Relaxed structures from a DFT study of O on As's site at the As core of the Lomer edge dislocation in GaAs (F-43m)

They can include metastable forms and reference structures, such as a clean host or a free molecule. Learned potentials proposed many of the starting structures, and made any amorphous part.

The defect in the dipole's cell (As279Ga280O, charge -1), relaxed in r2SCAN:
560
Lattice="19.9079 -20.1493 -2.0116 19.9108 20.1493 1.9971 0 0 16.0337" pbc="T T T"
Ga 19.9 -17.997 -0.004
As 22.011 -16.566 -0.005
As 18.007 -16.514 0.001
Ga 20.426 -12.252 -0.004
Ga 24.423 -12.283 -0.005
Ga 16.527 -12.147 -0.003
Ga 12.587 -12.043 -0.034
As 26.506 -10.884 -0.003
As 18.516 -10.758 -0.005
As 22.443 -10.814 -0.005
As 10.611 -10.678 -0.019
As 14.594 -10.72 -0.019
Ga 8.631 -6.674 -0.015
Ga 12.596 -6.673 -0.016
Ga 16.491 -6.573 -0.01
Ga 20.37 -6.473 -0.006
Ga 24.385 -6.459 -0.002
Ga 28.473 -6.369 0.001
Ga 32.573 -6.37 0.001
As 10.613 -5.359 -0.013
As 6.726 -5.22 -0.011
As 14.503 -5.222 -0.011
As 18.351 -5.044 -0.008
As 22.322 -5.023 -0.004
As 26.365 -4.964 0.005
As 34.685 -4.968 0.001
As 30.525 -4.843 0.007
Ga 9.4 -1.232 -0.011
Ga 11.836 -1.233 -0.01
Ga 5.547 -0.818 -0.005
Ga 15.69 -0.818 -0.008
Ga 1.528 -0.736 0.002
Ga 19.713 -0.735 -0.004
Ga 23.76 -0.68 0.001
Ga 37.306 -0.687 0
Ga 33.182 -0.515 0.036
Ga 27.878 -0.518 0.057
Ga 29.317 3.677 1.391
Ga 28.524 8.141 1.941
As 19.542 -19.402 2.002
Ga 18.282 -15.102 2.003
Ga 22.249 -15.141 1.998
As 20.32 -13.675 2
As 24.34 -13.738 1.998
As 16.485 -13.511 2.012
Ga 14.605 -9.359 1.98
Ga 18.523 -9.362 1.998
Ga 22.451 -9.365 1.999
Ga 26.499 -9.391 2
Ga 30.523 -9.4 2.001
Ga 10.614 -9.334 1.98
As 8.605 -8.016 1.987
As 12.62 -8.016 1.986
As 16.559 -7.951 1.99
As 20.466 -7.9 1.998
As 24.463 -7.927 2
As 28.511 -7.873 2.003
Ga 10.616 -4.025 1.99
Ga 6.845 -3.858 1.992
Ga 14.39 -3.86 1.992
Ga 18.168 -3.625 1.994
Ga 22.149 -3.586 1.998
Ga 26.254 -3.492 2.004
Ga 34.811 -3.502 1.998
Ga 30.506 -3.336 2.009
As 8.793 -2.506 1.993
As 12.442 -2.509 1.993
As 5.118 -2.21 1.999
As 16.117 -2.213 1.995
As 20.058 -2.149 1.996
As 24.078 -2.108 2
As 36.982 -2.113 1.999
As 28.244 -1.985 2.036
As 32.813 -2 2.002
Ga 8.175 1.914 2
Ga 13.069 1.912 1.998
Ga 4.03 2.103 2.003
Ga 17.222 2.103 1.997
Ga 21.289 2.161 1.998
Ga 25.34 2.229 1.997
Ga 35.829 2.218 2.012
As 10.618 3.107 2.002
As 6.226 3.468 2.003
As 15.017 3.467 1.999
As 19.153 3.583 1.997
As 23.198 3.637 1.992
As 26.973 4.001 1.974
As 34.18 3.957 2.033
Ga 8.596 7.719 2.006
Ga 12.633 7.718 2.005
Ga 16.713 7.866 2.001
Ga 20.707 7.9 1.996
Ga 24.594 8.014 1.987
As 10.615 9.242 2.008
As 14.631 9.265 2.006
As 18.69 9.337 2
As 22.608 9.404 1.993
As 26.517 9.454 1.981
Ga 24.644 13.586 1.986
Ga 16.757 13.687 2.006
Ga 20.77 13.678 1.997
As 18.818 15.126 2.002
As 22.785 15.113 1.993
Ga 32.129 2.751 2.263
O 30.687 3.898 2.714
As 29.245 1.451 3.829
Ga 30.589 5.327 3.945
As 28.624 6.727 3.898
Ga 19.94 -18.002 4.007
As 22.037 -16.564 4.003
As 18.062 -16.514 4.009
Ga 20.433 -12.25 4.004
Ga 24.428 -12.282 4.002
Ga 16.541 -12.139 4.013
Ga 12.599 -12.029 3.966
As 26.509 -10.883 4.004
As 18.527 -10.751 4.007
As 22.448 -10.812 4.003
As 10.619 -10.679 3.981
As 14.608 -10.712 3.98
Ga 8.634 -6.673 3.989
Ga 12.598 -6.673 3.99
Ga 16.493 -6.572 3.992
Ga 20.372 -6.473 4.001
Ga 24.385 -6.461 4.002
Ga 28.472 -6.373 4.008
Ga 32.576 -6.373 4.007
As 10.615 -5.358 3.993
As 6.728 -5.22 3.994
As 14.504 -5.223 3.995
As 18.353 -5.043 3.997
As 22.323 -5.024 4.001
As 26.364 -4.967 4.003
As 34.687 -4.968 4.002
As 30.525 -4.849 4.008
Ga 9.401 -1.232 3.997
Ga 11.837 -1.234 3.997
Ga 5.549 -0.817 4.003
Ga 15.69 -0.819 3.998
Ga 1.531 -0.736 4.006
Ga 19.71 -0.738 3.998
Ga 23.767 -0.672 3.996
Ga 37.311 -0.693 4.002
Ga 33.224 -0.637 4.029
As 7.748 0.532 4.004
As 13.489 0.53 4.002
As 3.67 0.698 4.008
As 17.569 0.696 4.001
As 21.609 0.745 4.001
As 25.677 0.817 4.008
As 35.412 0.808 4.014
Ga 10.618 4.634 4.005
Ga 6.398 4.912 4.007
Ga 14.842 4.91 4.002
Ga 18.906 5.007 3.997
Ga 22.885 5.047 3.989
Ga 26.702 5.311 3.983
Ga 34.391 5.313 4.026
As 8.58 6.213 4.009
As 12.657 6.212 4.007
As 16.808 6.41 4.003
As 20.837 6.472 3.996
As 24.687 6.635 3.99
As 32.497 6.761 3.96
Ga 14.64 10.758 4.009
Ga 18.687 10.785 4.004
Ga 22.611 10.795 3.996
Ga 26.52 10.806 3.977
As 16.676 12.223 4.008
As 24.569 12.213 3.988
As 12.628 12.276 4.014
As 20.669 12.255 4.001
Ga 22.977 16.528 3.996
Ga 19.003 16.559 4.005
As 21.087 18.004 4.001
Ga 27.944 -0.556 4.071
As 31.699 1.249 4.116
Ga 28.791 2.581 5.931
Ga 28.566 8.098 5.909
As 19.548 -19.405 6.011
Ga 18.283 -15.096 6.01
Ga 22.252 -15.139 6.007
As 20.322 -13.671 6.009
As 24.342 -13.735 6.007
As 16.466 -13.523 6.013
Ga 18.529 -9.357 6.009
Ga 22.453 -9.364 6.007
Ga 26.5 -9.392 6.009
Ga 30.525 -9.401 6.009
Ga 10.614 -9.336 5.988
Ga 14.614 -9.349 5.982
As 8.608 -8.017 5.99
As 12.621 -8.018 5.991
As 16.566 -7.944 5.995
As 20.47 -7.896 6.007
As 24.464 -7.927 6.007
As 28.511 -7.876 6.011
Ga 10.617 -4.027 5.999
Ga 6.846 -3.858 5.998
Ga 14.391 -3.861 6
Ga 18.164 -3.632 6.004
Ga 22.145 -3.588 6.004
Ga 26.234 -3.52 6.013
Ga 34.827 -3.53 6.019
Ga 30.52 -3.371 6.027
As 8.794 -2.508 6
As 12.442 -2.511 6.001
As 5.12 -2.21 6.006
As 16.117 -2.213 6.003
As 20.054 -2.152 6.003
As 24.075 -2.11 6
As 36.984 -2.116 6.007
As 28.24 -2.043 6.032
As 32.827 -2.047 6.028
Ga 8.181 1.913 6.009
Ga 13.057 1.912 6.006
Ga 4.048 2.101 6.013
Ga 17.191 2.1 6.005
Ga 21.208 2.148 6.003
Ga 25.152 2.214 5.991
Ga 35.908 2.201 6.013
As 10.617 3.108 6.01
As 6.236 3.47 6.012
As 14.999 3.468 6.007
As 19.108 3.585 6.005
As 23.082 3.638 6.001
As 26.805 3.924 5.987
As 34.261 3.917 6.017
As 30.498 4.219 6.041
Ga 8.599 7.72 6.013
Ga 12.636 7.719 6.011
Ga 16.718 7.866 6.007
Ga 20.717 7.897 5.999
Ga 24.61 8.006 5.99
As 10.617 9.242 6.015
As 14.635 9.265 6.012
As 18.698 9.335 6.006
As 22.622 9.397 5.997
As 26.551 9.423 5.954
Ga 24.645 13.588 5.988
Ga 16.758 13.687 6.011
Ga 20.77 13.679 6.004
As 18.819 15.127 6.009
As 22.786 15.114 5.998
Ga 32.243 2.641 6.055
Ga 19.941 -18.002 8.014
As 22.037 -16.564 8.011
As 18.064 -16.512 8.015
Ga 24.428 -12.281 8.012
Ga 20.435 -12.246 8.013
Ga 16.538 -12.142 8.014
Ga 12.63 -11.971 7.996
As 26.508 -10.882 8.014
As 18.526 -10.753 8.013
As 22.45 -10.808 8.014
As 10.611 -10.67 7.994
As 14.636 -10.673 8.002
Ga 8.633 -6.676 7.998
Ga 12.6 -6.676 7.997
Ga 16.484 -6.585 8.012
Ga 20.369 -6.474 8.012
Ga 24.378 -6.47 8.016
Ga 28.467 -6.382 8.02
Ga 32.58 -6.384 8.02
As 10.616 -5.363 8.001
As 6.729 -5.222 8
As 14.504 -5.223 8.004
As 18.345 -5.052 8.01
As 22.32 -5.024 8.011
As 26.355 -4.981 8.018
As 34.693 -4.983 8.023
As 30.526 -4.867 8.027
Ga 9.4 -1.235 8.006
Ga 11.835 -1.237 8.006
Ga 5.55 -0.82 8.012
Ga 15.684 -0.821 8.008
Ga 1.535 -0.741 8.017
Ga 19.7 -0.744 8.008
Ga 23.745 -0.695 8.008
Ga 37.314 -0.699 8.012
Ga 27.838 -0.641 8.033
Ga 33.221 -0.637 8.026
As 7.749 0.531 8.012
As 13.485 0.53 8.009
As 3.673 0.696 8.017
As 17.561 0.695 8.008
As 21.594 0.743 8.008
As 25.638 0.818 8.004
As 35.42 0.812 8.018
As 29.273 1.328 8.004
Ga 10.617 4.635 8.015
Ga 6.399 4.913 8.017
Ga 14.835 4.912 8.012
Ga 18.891 5.009 8.008
Ga 22.859 5.054 8.003
Ga 26.69 5.293 7.984
Ga 34.361 5.296 8.011
Ga 30.519 5.568 7.985
As 8.58 6.215 8.018
As 12.653 6.214 8.016
As 16.799 6.413 8.013
As 20.819 6.479 8.008
As 24.675 6.628 7.994
As 28.518 6.838 7.965
As 32.527 6.83 7.996
Ga 14.642 10.757 8.017
Ga 18.69 10.784 8.01
Ga 22.615 10.792 7.998
Ga 26.533 10.792 7.955
As 16.678 12.222 8.015
As 24.579 12.204 7.979
As 12.631 12.274 8.021
As 20.673 12.253 8.006
Ga 22.978 16.531 8.001
Ga 19.005 16.559 8.013
As 21.088 18.006 8.007
As 31.761 1.318 8.061
As 19.547 -19.404 10.017
Ga 18.28 -15.093 10.018
Ga 22.249 -15.139 10.016
As 20.319 -13.671 10.017
As 24.34 -13.736 10.016
As 16.466 -13.516 10.02
Ga 14.599 -9.368 10.035
Ga 18.52 -9.364 10.021
Ga 22.449 -9.364 10.022
Ga 26.496 -9.392 10.022
Ga 30.522 -9.401 10.021
Ga 10.619 -9.327 9.998
As 8.605 -8.014 10.003
As 12.623 -8.011 10.005
As 16.553 -7.956 10.025
As 20.463 -7.9 10.019
As 24.461 -7.925 10.025
As 28.509 -7.875 10.027
Ga 10.615 -4.031 10.007
Ga 6.844 -3.863 10.008
Ga 14.388 -3.864 10.01
Ga 18.16 -3.631 10.012
Ga 22.138 -3.593 10.016
Ga 26.223 -3.528 10.024
Ga 34.823 -3.523 10.027
Ga 30.521 -3.371 10.031
As 8.791 -2.512 10.009
As 12.44 -2.513 10.01
As 5.119 -2.213 10.015
As 16.113 -2.215 10.012
As 20.049 -2.153 10.013
As 24.066 -2.116 10.017
As 36.985 -2.117 10.018
As 28.224 -2.042 10.037
As 32.822 -2.034 10.034
Ga 8.18 1.913 10.017
Ga 13.054 1.912 10.014
Ga 4.048 2.101 10.021
Ga 17.186 2.099 10.012
Ga 21.2 2.146 10.011
Ga 25.141 2.204 10.006
Ga 35.912 2.205 10.018
Ga 28.781 2.668 9.993
Ga 32.252 2.67 10.049
As 10.616 3.108 10.018
As 6.236 3.469 10.02
As 14.996 3.469 10.016
As 19.103 3.585 10.013
As 23.075 3.637 10.01
As 26.771 3.939 10.005
As 34.271 3.931 10.021
As 30.517 4.26 9.964
Ga 8.598 7.721 10.023
Ga 12.633 7.72 10.022
Ga 16.711 7.868 10.018
Ga 20.703 7.904 10.011
Ga 24.598 8.007 9.994
Ga 28.499 8.182 9.962
As 10.616 9.244 10.026
As 14.63 9.267 10.023
As 18.687 9.342 10.017
As 22.611 9.4 10.003
As 26.495 9.484 9.98
Ga 24.647 13.585 9.982
Ga 16.763 13.678 10.025
Ga 20.77 13.68 10.009
As 18.819 15.126 10.017
As 22.787 15.113 9.999
Ga 30.516 5.605 11.91
Ga 19.936 -18 12.021
As 22.033 -16.564 12.019
As 18.059 -16.511 12.021
Ga 20.42 -12.252 12.025
Ga 24.42 -12.283 12.022
Ga 16.515 -12.15 12.032
As 26.503 -10.885 12.024
As 18.508 -10.761 12.025
As 22.439 -10.814 12.024
As 10.608 -10.664 12.002
As 14.573 -10.735 12.04
Ga 8.63 -6.676 12.011
Ga 12.596 -6.674 12.013
Ga 16.491 -6.572 12.021
Ga 20.369 -6.473 12.022
Ga 24.384 -6.459 12.031
Ga 28.47 -6.372 12.032
Ga 32.576 -6.372 12.032
As 10.613 -5.361 12.013
As 6.726 -5.221 12.013
As 14.502 -5.223 12.016
As 18.351 -5.043 12.02
As 22.321 -5.023 12.024
As 26.364 -4.962 12.042
As 34.682 -4.96 12.042
As 30.524 -4.847 12.045
Ga 9.398 -1.236 12.014
Ga 11.834 -1.237 12.014
Ga 5.549 -0.82 12.02
Ga 15.683 -0.821 12.016
Ga 1.534 -0.742 12.025
Ga 19.699 -0.744 12.017
Ga 23.743 -0.692 12.021
Ga 37.311 -0.693 12.021
Ga 27.83 -0.63 12.034
Ga 33.214 -0.616 12.031
As 7.747 0.531 12.02
As 13.484 0.53 12.017
As 3.672 0.696 12.024
As 17.56 0.695 12.016
As 21.593 0.744 12.016
As 25.636 0.823 12.019
As 35.418 0.82 12.024
As 29.275 1.333 11.993
Ga 10.615 4.634 12.024
Ga 6.397 4.913 12.025
Ga 14.833 4.911 12.021
Ga 18.889 5.009 12.019
Ga 22.855 5.056 12.014
Ga 26.682 5.306 12.015
Ga 34.359 5.311 12.019
As 8.578 6.215 12.027
As 12.651 6.214 12.025
As 16.797 6.413 12.021
As 20.815 6.48 12.015
As 24.666 6.636 12.001
As 32.528 6.849 11.998
As 28.504 6.857 11.963
Ga 14.639 10.757 12.03
Ga 18.683 10.786 12.024
Ga 22.603 10.8 12.003
Ga 26.5 10.838 11.98
As 16.673 12.225 12.033
As 24.551 12.235 11.994
As 12.628 12.274 12.038
As 20.662 12.259 12.014
Ga 22.981 16.521 12.01
Ga 19.006 16.556 12.023
As 21.092 17.999 12.017
Ga 12.556 -12.066 12.074
As 31.761 1.348 12.061
As 30.499 4.31 13.876
Ga 28.49 8.218 13.948
As 19.54 -19.401 14.025
Ga 18.246 -15.099 14.03
Ga 22.233 -15.141 14.026
As 20.296 -13.678 14.028
As 24.329 -13.739 14.025
As 16.421 -13.531 14.035
Ga 14.607 -9.357 14.021
Ga 18.521 -9.362 14.026
Ga 22.449 -9.365 14.027
Ga 26.498 -9.392 14.028
Ga 30.522 -9.4 14.028
Ga 10.611 -9.334 14.014
As 8.603 -8.017 14.015
As 12.619 -8.017 14.016
As 16.559 -7.949 14.022
As 20.464 -7.9 14.025
As 24.461 -7.927 14.03
As 28.51 -7.874 14.032
Ga 10.615 -4.027 14.017
Ga 6.843 -3.86 14.018
Ga 14.389 -3.859 14.019
Ga 18.166 -3.625 14.023
Ga 22.145 -3.587 14.027
Ga 26.248 -3.488 14.048
Ga 34.804 -3.487 14.048
Ga 30.519 -3.331 14.045
As 8.791 -2.508 14.019
As 12.44 -2.51 14.019
As 5.117 -2.212 14.025
As 16.116 -2.212 14.021
As 20.056 -2.147 14.025
As 24.074 -2.105 14.031
As 36.98 -2.107 14.029
Ga 8.179 1.913 14.025
Ga 13.055 1.912 14.022
Ga 4.045 2.101 14.029
Ga 17.19 2.1 14.021
Ga 21.208 2.148 14.019
Ga 25.16 2.229 14.018
Ga 35.904 2.214 14.025
Ga 28.809 2.667 13.989
As 10.615 3.108 14.027
As 6.233 3.469 14.028
As 14.998 3.468 14.025
As 19.106 3.586 14.023
As 23.08 3.642 14.019
As 34.271 3.945 14.026
As 26.792 3.959 14.031
Ga 8.594 7.719 14.033
Ga 12.631 7.718 14.031
Ga 16.71 7.865 14.028
Ga 20.702 7.9 14.021
Ga 24.58 8.029 13.991
As 10.613 9.242 14.035
As 14.628 9.265 14.033
As 18.686 9.337 14.027
As 22.595 9.412 14.007
As 26.477 9.501 13.98
Ga 24.643 13.587 14.012
Ga 16.754 13.691 14.039
Ga 20.768 13.678 14.022
As 18.817 15.128 14.03
As 22.784 15.114 14.019
As 28.248 -1.97 14.077
As 32.805 -1.97 14.067
Ga 32.23 2.73 14.053
As 28.478 6.894 15.928
As 7.746 0.532 16.029
As 13.489 0.531 16.025
As 3.668 0.697 16.032
As 17.57 0.697 16.025
As 21.611 0.749 16.025
As 25.659 0.831 16.02
As 35.416 0.832 16.034
Ga 10.614 4.633 16.033
Ga 6.39 4.912 16.034
Ga 14.835 4.91 16.031
Ga 18.89 5.007 16.03
Ga 22.855 5.049 16.03
Ga 34.297 5.305 16.04
Ga 26.631 5.374 16.028
Ga 30.31 5.37 15.992
As 8.574 6.213 16.035
As 12.651 6.211 16.034
As 16.797 6.411 16.031
As 20.814 6.475 16.027
As 24.619 6.669 15.998
Ga 14.638 10.757 16.037
Ga 18.686 10.784 16.031
Ga 22.609 10.794 16.02
Ga 26.516 10.807 16.011
As 16.675 12.222 16.037
As 24.566 12.215 16.016
As 12.627 12.275 16.043
As 20.668 12.254 16.026
Ga 22.976 16.528 16.023
Ga 19 16.561 16.034
As 21.086 18.005 16.028
As 29.295 1.516 16.109
As 31.747 1.505 16.142
As 32.349 6.688 16.059
